DFT results

- quartz (SiO2) (P3221), pair made of interstitial oxygen and a tin atom occupying a silicon lattice site, charge +2, spin 1, about C1 symmetry, nucleus: O with 1 Si at 1.62 Å and 1 Sn at 1.94 Å, 2.61 Å from the atom with the most spin: hybrid DFT (HSE06) a_iso(¹⁷O) -2.72 MHz, b(¹⁷O) in A∥ = a + 2b -2.26 MHz, ¹⁷O quadrupolar coupling constant CQ -5.88 MHz, asymmetry parameter of the electric-field-gradient (EFG) tensor 0.45, net spin within the atom's Voronoi cell 0.022 electrons, s-orbital spin population in the atom's PAW sphere 0.001 electrons
- octafluorocyclobutane adsorbed on Ir(111), with a quarter layer of O in fcc hollows (2×2), not dissociated, surface concentration 0.98E14 cm-2: rev-vdW-DF2 (remark: not checked against measurements) E_slab+ads − E_slab − E_ads,free -0.32 eV
- β-Si3N4 (P63/m), Al on Si's site next to a vacancy of N, in its lowest form at each charge: DD-r2SCAN (remark: not checked against measurements) (+2/0) CTL above the VBM 1.45 eV, pressure coefficient of ε(+2/0) − EV -30 meV/GPa, d(EC − ET)/dp, +2/0 level 44 meV/GPa
- gaseous C2H5Br, name: bromoethane: ωB97X-D3(BJ) Hirshfeld charge of the CH3 group 0.03 e, Hirshfeld charge of the CH2 group 0.04 e, Hirshfeld charge on Br -0.07 e
- gas-phase reaction RhCp(C2Me2)(CO) → RhCp(CO) + butyne, C2Me2: 2-butyne, butyne: 2-butyne: PBE0-D3(BJ) closest Rh···C distance to the leaving ligand in the undissociated reactant 2.102 angstrom, maximum Rh-C distance to the leaving ligand in the reactant 2.108 angstrom, total Wiberg-Mayer bond order to the dissociating ligand 0.95, Bader charge of the leaving ligand in the reactant -0.07 e, non-ZPE-corrected dissociation energy to fragments in their unrelaxed geometries 263 kJ mol⁻¹
- amorphous In-Zn-O with In:Zn = 1:1, 11 O atoms (those within 4 Å of the defect) at interstitial H (charge -1; as H on metal; nearest metals Zn at 1.6 Å, In at 1.9 Å, Zn at 2.4 Å, Zn at 2.7 Å and In at 2.8 Å): DFT (r2SCAN) (remark: not checked against measurements; a learned potential made the glass; usually not the lowest form at this charge; without the cell's charged background, about 0.2 eV higher per unit of positive charge) average O 1s XPS binding-energy shift (initial-state approximation, referenced to the same atoms without the defect) -0.07 eV
- CuAu-I ordered In0.5Ga0.5As, pair made of a hydrogen interstitial and an arsenic-site vacancy, ordered alloy, ground-state structure in each charge state: hybrid DFT (HSE06) (remark: not checked against measurements) (+2/0) CTL above the VBM 0.34 eV, pressure coefficient of ε(+2/0) − EV -58 meV/GPa, d(EC − ET)/dp, +2/0 level 161 meV/GPa
- SiH2 adsorbed on bare W(110), coverage 0.88 per nm², intact: RPBE (remark: at best metastable, as a reacted form is lower in r2SCAN+rVV10) shortest Si_ads–W_surf bond distance 2.48 angstrom
- reaction SiF2I* → SiFI* + F* on Si-terminated ZrSi2(021) (axes c < a < b): r2SCAN+rVV10//rev-vdW-DF2 (remark: not checked against measurements) energy of reaction with all species adsorbed separately -0.22 eV
- the reaction CH3C(CH)NC* → CH3CCH* + CN* on Ni/Si-terminated NiSi(111): harmonic transition-state theory on rev-vdW-DF2 (remark: this method missed its lab check on barriers; the surface itself rearranges) log10 of the forward rate constant in s⁻¹ at 200 °C 5.2, log10 of the forward rate constant in s⁻¹ at 300 °C 6.7, log10 of the forward rate constant in s⁻¹ at 400 °C 7.7
- Zn-doped GaAs (F-43m, 8.1×10²⁰ cm⁻³, 3.7% of Ga sites substituted), regularly spaced neutral dopants, constrained to the pristine r2SCAN cell, no SO coupling: HSE06 on r2SCAN geometries (remark: not checked against measurements) rigid-band EV − EF of the undoped host at the same hole density 0.255 eV, density of states at the Fermi energy for a rigid-band model of the pristine host with equal hole density 5e+21 per eV per cm³
- InGaZnO4 (P2/m), pair made of a hydrogen interstitial and a gallium-site vacancy, cation-ordered structure, total magnetic moment 1 μB for q = +1 and 0 μB for q = 0: HSE06 + one-dimensional multiphonon theory (remark: one charge is never the lowest (negative U); the carrier changes its orbital on the way; other routes probably dominate; such values missed their lab check badly, and real capture can be far faster) direct NMP electron capture cross section, 300 K, charge state +1 5.1e-18 cm², direct NMP electron capture cross section, 150 K, charge state +1 1.2e-17 cm², direct NMP electron capture cross section, 450 K, charge state +1 3e-18 cm², electron capture coefficient Cn at room temperature by direct multiphonon capture, initial charge state +1 1.2e-10 cm³/s, activation energy of the electron capture cross-section near 300 K, charge state +1 -0.03 eV
- Rh2Si (Pnma), Si excess of 0.2 at.%: PBEsol + transition-state theory with r2SCAN vibrations (remark: the same calculation in r2SCAN missed its lab check on diffusion in compounds; a lower path may exist) Arrhenius activation energy of the b-axis net-transport diffusion coefficient (not the tracer one) of Rh at 300 °C 1.68 eV, log₁₀(Db / cm² s⁻¹) for net Rh transport at 100 °C (non-tracer) -25.8, log₁₀(Db / cm² s⁻¹) for net Rh transport at 300 °C (non-tracer) -18.0, log₁₀(Db / cm² s⁻¹) for net Rh transport at 400 °C (non-tracer) -15.8
- wz-Al0.75Sc0.25N with a cation-site La concentration of 16.7%, (0001) film, 0% biaxial strain, one Al28Sc12La8N48 SQS: r2SCAN+rVV10 (remark: not checked against measurements) longitudinal wave velocity along the c axis at constant electric displacement 7.63 km/s
- single Cr atom on free-standing monolayer 1H-WS2 with a V_WS6 vacancy complex (one W and its six S neighbours missing), adatom at its adsorption site, supercell with 74 sheet atoms: r2SCAN+rVV10 top filled electronic level, measured from the vacuum level on the side where the atom sits -5.69 eV, ε_LUMO relative to E_vac on the atom's side -5.41 eV
- interstitial Cd in amorphous Al2O3, EF = (E_VBM + E_CBM)/2: DD-PBE0 on r2SCAN geometries (remark: not checked against measurements; a learned potential made the glass) equilibrium charge state 2 e
- gas-phase reaction Co(dmap)3 + H2O → Co(OH)(dmap)2 + Hdmap, dmap: 1-dimethylamino-2-propoxo: ωB97M(2)//PBE0-D3(BJ) (remark: not checked against measurements; a ground state's spin is unsure) ΔH_rxn at 298 K 4.6 kJ mol⁻¹
- CdZrO3 (R3c): DFT (PBEsol) (remark: not checked against measurements) low-frequency dielectric constant (at 0 K) 28.6
- gaseous CF3CO, name: trifluoroacetyl radical: ωB97M-V//ωB97X-D3(BJ) cation energy change on optimisation from the neutral molecule's geometry -1.49 eV, E(anion, optimized) − E(anion, neutral geometry) -0.56 eV
- wz-ZnO, (0001)-oriented film, 0% biaxial strain: G0W0@r2SCAN on r2SCAN+rVV10 geometries (remark: the same calculation in HSE06 missed its lab check; an electronic state is unsure) calculated bandgap 3.09 eV
- RhCl(CO)2 adsorbed on the Al/Rh-terminated RhAl(110) surface: optB88-vdW//rev-vdW-DF2 (remark: the same calculation in rev-vdW-DF2 missed its lab check on binding energies; some starts fell apart, so it may be short-lived) harmonic-oscillator adsorption free energy at 10 Pa, 200 °C -1.87 eV, harmonic-oscillator adsorption free energy at 10 Pa, 300 °C -1.58 eV, harmonic-oscillator adsorption free energy at 10 Pa, 400 °C -1.29 eV
- clean (0001) surface of cobalt, surface Co atom (bonded to H and 9 Co, and to Si of the adsorbate; 0.1 Å above the adsorbate-free surface's top heavy atom) beside reacted SiH(NMe2)3 (split into C6H18N3Si (on Co) and H (on Co)), adsorbed at an areal density of 1.19/nm²: RPBE ΔSCF on r2SCAN+rVV10 geometries (remark: its lab check passed, but had no case like this; its calibration, in a metal, may not carry over; other products may be lower; about the mean of a spin-split line) EB(Co 2p3/2) (EF = 0, calibrated to one experimental line) 778.27 eV
- PtAl (P213), free-standing 0.87 nm diameter [100] nanowire, 20 atoms per repeat, as Al10Pt10: DFT (r2SCAN) average relaxation-induced bond strain with respect to the ideal as-cut geometry -1.7 %, largest center-to-center distance between atoms across the nanowire 7.2 angstrom
- HCl* → Cl* + H* on Cl-precovered Mo(110) (8.9 Cl atoms/nm²), surface cell area 1.12 nm²: r2SCAN+rVV10//rev-vdW-DF2 (remark: the same calculation in rev-vdW-DF2 missed its lab check on clean surfaces' barriers; the layer rearranges into a higher form than its reference, and a lower one may exist; the barrier may be too high, as the path starts above the reactants' lowest state) activation barrier for the back reaction starting from separately adsorbed products 1.60 eV
- initially bare Si0.5Ge0.5(100), with buckled dimers (p(2×2)), after adsorbing 0.8 HF per nm², 1.23 nm² surface cell: r2SCAN+rVV10 (remark: from a provisional projection; one random arrangement of the alloy) mean ICOHP of the intact back bonds to Ge, Si before the modification (surface Ge bonded to 1 H of the added atoms) -4.75 eV, mean ICOHP of the intact back bonds to Ge, Si after the modification (surface Ge bonded to 1 H of the added atoms) -5.12 eV
- otherwise hydrogen-covered silicon (110) face, band of the antisymmetric stretch of H bonded to two Si (one mode per cell) at the reacting site after the step SiH2CH3* → SiH* + CH4(g) (at two bonded surface atoms (Si-SiH2CH3 and Si-H)), cell area 1.3 nm²: rev-vdW-DF2 (remark: not checked against measurements; the product may have lower forms) infrared intensity I⊥ (per cell, field perpendicular to the surface plane) 54 km/mol
- interstitial H in amorphous In2O3, 180-atom sample no. 4, Fermi level at the conduction band minimum, against ½H2: DFT (r2SCAN) (remark: a learned potential made the glass; not checked against measurements; the trap may ionise in a larger cell; includes a lasting rearrangement of the glass) lowest formation energy over all sites for a hydroxyl next to two trapped electrons at charge -1 0.27 eV
- elementary step CH3* → CH2* + H* over Rh(111) in the presence of 7.9 preadsorbed CH3 species per nm², surface cell area 1.01 nm²: rev-vdW-DF2 (remark: this method missed its lab check on clean surfaces' barriers; the layer rearranges into a higher form than its reference, and a lower one may exist; the search may have missed a lower arrangement of the layer) intrinsic activation energy of the surface step, from the adsorbed reactant 0.44 eV, activation barrier for the back reaction starting from separately adsorbed products 0.26 eV, transition-state destabilisation relative to the clean surface, both energies referenced to the gas (positive = less stable) 0.98 eV
- amorphous SiBCN containing 8 atomic percent hydrogen (modeled as Si28B24N54C8H10), reaction Si-N + H2 → Si-H + H-N of one molecule with one Si-N bond, lowest identified by screening such bonds: r2SCAN on r2SCAN+rVV10 geometries (remark: the same calculation in r2SCAN+rVV10 missed its lab check on reaction energies; the glass is a bond-switching model; this glass's gap and easiest reactions may be those of defects) reaction energy relative to the gas-phase molecule and the pristine glass (negative = exothermic) -1.70 eV
- a free-standing (110) film of 3 cation layers cut from cubic (Fm-3m) HfO2, bare, held to its symmetry: HSE06 on r2SCAN+rVV10 geometries (remark: this method missed its lab check; keeps its phase only while its symmetry is held; the k-mesh can miss a band edge) E_vac − E_VBM(bulk) averaged over both surfaces 6.23 eV
- rock salt Al0.75Sc0.25N with Zn on 6.25% of the cation sites and compensating vacancies on 2.08% of the N sites, stress-free, one quasi-random Al33Sc12Zn3N47 cell: r2SCAN+rVV10 average Bader charge per Al atom 2.52 e, average Bader charge per Sc atom 1.89 e, average Bader charge per Zn atom 1.09 e, average Bader charge per N atom -2.32 e
- amorphous In-Ga-O with In:Ga = 2:1, O atom (neighbours Ga at 1.84 Å (which has 4 O), In at 2.13 Å (5 O), In at 2.23 Å (5 O); 2.42 Å from the defect) at interstitial H (charge -1; as H on metal; nearest metals In at 1.9 Å, In at 2.0 Å, In at 2.4 Å, Ga at 2.7 Å and Ga at 3.2 Å): r2SCAN ΔSCF (remark: not checked against measurements; a learned potential made the glass; usually not the lowest form at this charge; without the cell's charged background, about 0.2 eV higher per unit of positive charge) O 1s core-level shift (CLS) from the mean O binding energy in the pristine film -0.88 eV